With r²SCAN, we obtain for a Bi-on-Hf substitution (BiHf) in BaHfS3 (Cmmm) (substituted fraction x = 1/6) a net spin moment of the cell of 1 μB and a largest spin moment on one atom of 0.156 μB. Calculations on a Ca-on-Nb substitution (CaNb) in rhombohedral KNbO3 (R3m) (substituted fraction x = 1/7) with r2SCAN+rVV10 yield a net spin moment of the cell of 3 μB and a largest spin moment on one atom of 0.650 μB. With HSE06, we obtain for a Cu-on-Hg substitution (CuHg) in CdHg2S3 (Cmc21) (substituted fraction x = 1/12) (remark: doubtful) a net spin moment of the cell of 1 μB. With r²SCAN, we obtain for a Pb-on-In substitution (PbIn) in a sheet of ordered In0.5Ga0.5Se0.5Te0.5 (substituted fraction x = 1/9) (remark: doubtful) a net spin moment of the cell of 0.500 μB and a largest spin moment on one atom of 0.105 μB. Calculations on a neutral P monovacancy (VP) (site 2 of 4) in ordered In0.2Al0.8P0.8As0.2 (Imm2) (calculated in a cell of 30 atoms) with HISS yield a net spin moment of the cell of 1 μB and a largest spin moment on one atom of 0.062 μB. With r2SCAN+rVV10, we obtain for a P-on-O substitution (PO) (site 2 of 3) in SO3 (P21/c) (substituted fraction x = 1/24) a net spin moment of the cell of 1 μB and a largest spin moment on one atom of 0.355 μB. With r²SCAN, we obtain for a Sb-on-S substitution (SbS) (site 5 of 5) in Cd4Zn2S5Te (P1) (substituted fraction x = 1/10) (remark: doubtful) a net spin moment of the cell of 0.333 μB and a largest spin moment on one atom of 0.080 μB. With TASK, we obtain for a neutral O vacancy (site 3 of 3) in Hf3VO8 (C2/m) (36-atom cell) a net spin moment of the cell of 5 μB and a largest spin moment on one atom of 1.903 μB.